DFT results

- UMo2B6 (Immm): r2SCAN maximum local magnetic moment 1.83 μ_B, saturation magnetic polarisation J_s 0.00 T, magnitude of the spin polarization at the Fermi level 0.0 %, FM stabilisation energy against the most favourable competing order -42 meV per magnetic atom
- BaMg(BF4)F3 (R-3): r2SCAN V/N 13.7 Å3/atom
- Cr2Nb4O13 (C2/m): r²SCAN+U V/N 13.1 Å3/atom
- BaMnAs2 (Imm2): HSE06 bandgap calculated with the HSE06 hybrid functional 0.35 eV
- AgMo3O6(PO4)2 (P2_1/m): r²SCAN+U enthalpy of formation -2.01 eV per atom
- LiMnGeF7 (P3): r²SCAN+rVV10 enthalpy of formation -2.88 eV per atom
- K2OsBr6 (C2/m): r2SCAN enthalpy of formation -1.06 eV per atom
- CrCuGa (P6_3/mmc): r2SCAN maximum local magnetic moment 3.32 μ_B, saturation magnetic polarisation J_s 0.00 T, magnitude of the spin polarization at the Fermi level 0.0 %, FM stabilisation energy against the most favourable competing order -157 meV per magnetic atom
- TlCu2O2 (Imma): HSE06+D3 maximum local magnetic moment 0.69 μ_B, saturation magnetic polarisation J_s 0.16 T, FM stabilisation energy against the most favourable competing order 3 meV per magnetic atom
- MgFe2Ge2 (I4/mmm): PBE volumetric mass density 6.01 g/cm³, energy above the convex hull of competing phases 128 meV atom⁻¹, energy of cohesion 3.81 eV per atom, D(E_F) 0.57 per eV per atom
- CsK2Bi (Fm-3m): evGW0 from PBE evGW0 direct band gap 1.39 eV
- RbNa2ScF6 (R3): r2SCAN computed electronic band gap 7.68 eV
- LiBS2O8 (P-4): G₀W₀@r²SCAN minimum over k of E_c(k) − E_v(k) in r2SCAN-based G0W0 10.89 eV, energy of the minimum direct gap above E_g in r²SCAN-based G₀W₀ 0.10 eV
- CsFe3(SeO3)2F6 (P-3m1): r²SCAN+U volumetric mass density 4.03 g/cm³
- BaAg2TiSe4 (Ama2): HSE06 computed smallest direct gap 1.86 eV
- ScOs2B2 (Fddd), no spin: r2SCAN volumetric mass density 10.81 g/cm³, energy of cohesion 6.98 eV per atom, D(E_F) 0.28 per eV per atom
- Y2Te3 (R-3m), no spin: r²SCAN+rVV10 volumetric mass density 5.39 g/cm³, energy of cohesion 4.85 eV per atom
- KNbS2 (P63/mmc): DD-r²SCANH with spin-orbit coupling computed electronic band gap 1.54 eV
- LiCa2Pd (Fm-3m): PBE volumetric mass density 3.28 g/cm³, energy above the convex hull of competing phases 60 meV atom⁻¹, energy of cohesion 2.64 eV per atom, D(E_F) 0.65 per eV per atom
- Cr3MnZnB5 (Cmcm): r2SCAN net magnetic moment μ 0.15 μ_B/atom
- AcCmIn2Po4 (I-4m2): r2SCAN computed electronic band gap 0.58 eV
- GdAgCuI5 (C2): r2SCAN volumetric mass density 5.30 g/cm³, energy above the convex hull of competing phases 39 meV atom⁻¹, energy of cohesion 3.03 eV per atom
- UHf2ZrN4 (R-3m): r2SCAN V/N 12.4 Å3/atom
- Pd5Bi4 (Pmm2): r2SCAN enthalpy of formation -0.25 eV per atom
- Rb2CuAuCl6 (I4/mmm): HSEsol net magnetic moment μ 0.00 μ_B/atom
- LuAgTe2 (P3m1): r²SCAN+rVV10 volumetric mass density 7.31 g/cm³, energy above the convex hull of competing phases 39 meV atom⁻¹, energy of cohesion 4.13 eV per atom [measured: density = 8.06 g/cm³ (trigonal, CuScS2 type, X-ray)]
- Cs2PdCl4 (C2/m): HSEsol net magnetic moment μ 0.00 μ_B/atom
- Cr2OF3 (C2/c): r²SCAN+U enthalpy of formation -2.58 eV per atom
- Cs2Cu4ClF11 (P2_1): a study of an altermagnet's splitting in HSE06 (with r²SCAN's k-mesh correction) (remark: from a coarse k-mesh) mean AM spin splitting at the HSE06 level 0.011 eV
- Cs2HgNiCl6 (I4/mmm): HSE06 computed electronic band gap 2.55 eV
- Mn2TlAsTe (I4mm): r²SCANh computed electronic band gap 1.40 eV
- BaZnF4 (Cmc2_1): DD-r²SCANH with spin-orbit coupling DD-r²SCANH E_g(min. direct) − E_g(fundamental) 0.02 eV